First-principles data

formula & system & theory & remark & result \\
\hline
amorphous In$_{2}$O$_{3}$ (a-In$_{2}$O$_{3}$) & O atom (neighbours In at 2.07 Å (which has 6 O), In at 2.16 Å (6 O), In at 2.19 Å (6 O), In at 2.28 Å (7 O)), quenched structure 6, no defects, broadening of 1 eV, energy axis shifted so the ZnO peak matches experiment & r2SCAN with a full core hole & such values missed their lab check; a learned potential made the glass & O K-edge absorption threshold (taken at a cross-section of 0.25 Mb) 532.04 eV; O K-edge XAS centroid (528–548 eV) 538.28 eV; X-ray absorption peak energy E$_{p}$ (O K edge, 1st of 2 peaks) 533.8 eV; energy of the 2nd of 2 maxima in the oxygen K-edge X-ray absorption spectrum 539.1 eV \\
amorphous In-Zn-O with In:Zn = 1:2 & O atom (neighbours Zn at 1.94 Å (which has 4 O), Zn at 1.95 Å (4 O), Zn at 1.96 Å (4 O), In at 2.12 Å (6 O)), quenched structure 1, no defects, broadening of 1 eV, energy axis shifted so the ZnO peak matches experiment & r2SCAN with half a core hole & such values missed their lab check; a learned potential made the glass & O K-edge absorption threshold (taken at a cross-section of 0.25 Mb) 532.05 eV; O K-edge XAS centroid (528–548 eV) 539.29 eV; X-ray absorption peak energy E$_{p}$ (O K edge, 1st of 4 peaks) 534.2 eV; energy of the 2nd of 4 maxima in the oxygen K-edge X-ray absorption spectrum 536.6 eV; energy of the 3rd of 4 peaks in the O K-edge XAS spectrum 539.4 eV; O K-edge XAS peak position (4th of 4 peaks) 545.4 eV \\